First-principles data

[r2SCAN+rVV10] Na2PbCeSe4 (space group P2/m): formation energy = -1.40 eV atom⁻¹